DFT results

MgHgTeSe in Pm by GLLB-SC -> computed electronic band gap 1.1 eV
Zr4N(110) in Cmce, 8.4 Å thick by PBEsol -> surface energy σ 2.3 J/m²
YPdZnGe2 in I-4m2 by HSE03 -> DOS near EF (about ±0.4 eV) 0.189 states/eV per atom
Sn2O3, 2D form by rev-vdW-DF2 -> conduction band minimum below the vacuum level 3.6 eV
Au2Bi3(0001) in P63/mmc, 20.0 Å thick by HSE06 -> DOS near EF (about ±0.2 eV) 0.435 states/eV per atom
Hf5Fe4Al in P4/mmm by HSE06 -> net spin moment 0.1 μB/atom
Ti3Co5Al2 in P4/mmm, (110) surface, 6.2 Å film by r2SCAN (remark: doubtful) -> workfunction 4.5 eV
B2 CoGa in Pm-3m, substitutional Sn impurity at the Ga site, 1/16 substitution by r2SCAN -> DOS near EF (about ±0.4 eV) 0.476 states/eV per atom, spin polarization near EF 24.28 %, total spin magnetic moment of the cell 6.961 Bohr magnetons, maximum local spin moment 0.721 Bohr magnetons
CaVO3, thin film exposing the (100) face, thickness ≈ 8 Å by HSE06 -> maximum local spin moment 0.928 Bohr magnetons
MoRu2Co(11-20) in P-6m2, 5.4 Å thick by r2SCAN+rVV10 -> surface energy σ 3.0 J/m²
Rb2IrClBr5 in I4mm by PBEsol -> V/N 30 Å³ per atom
Mo3Co3Al2(10-10) in R32, 6.0 Å thick by PBEsol -> workfunction 4.6 eV
Y7Au2Te2 in Imm2, substitutional Ag impurity at the Au site, 1/6 substitution by r2SCAN -> lattice constant a 4.069 angstrom, lattice parameter b 15.63 angstrom, c-axis length 9.781 angstrom, ⟨dNN⟩ (dopant site, 7-fold coordination) 3.031 angstrom, lattice volume change on a per-atom basis 0.188 %
TaCuAl6 in P4/mmm, neutral vacant Al site (next to 8 Al and 4 Cu), 32-atom supercell by r2SCAN -> average outward breathing displacement of the defect's nearest neighbours -0.023 angstrom, maximum host-atom displacement 0.083 angstrom
Ti5Ge3 in P63/mcm, Pb substituting for Ge, 1 in 12 by TM -> DOS near EF (about ±0.4 eV) 0.754 states/eV per atom
FeCl3 in P1 by rVV10 -> lattice constant a 3.693 angstrom, lattice parameter b 6.850 angstrom, c-axis length 9.115 angstrom
Y2Cu4SnGe3 in C222, substitutional Pt impurity at the Cu site (site 3 of 3), 1/12 substitution by N12 (remark: doubtful: it includes the strain energy of another functional's geometry) -> energy of substitution -0.9 eV
beta-U2N3 by MS1 -> net spin moment 0.6 μB/atom
L21 YPd2Sn(110), 4.7 Å thick by WC -> workfunction 3.1 eV
Ba3CaTe4 in Cmmm, neutral Ca-on-Ba antisite (site 2 of 2), 32-atom cell, from the pure elements by r2SCAN -> formation energy E_f 0.5 eV
TiW in Cmme by r2SCAN -> computed electronic band gap 0.0 eV
Ga5As4Sb in I-4, (100) surface, 13.6 Å film by sX-LDA -> valence band maximum below the vacuum level 5.0 eV
CdZn2S2Se(10-10) in P63mc, 6.8 Å thick by vdW-DF3-opt2 (remark: doubtful: it includes the strain energy of another functional's geometry) -> surface energy σ 0.4 J/m²
HfZr3Se6Te2 in P3m1 by optB88-vdW -> DOS near EF (about ±0.4 eV) 0.195 states/eV per atom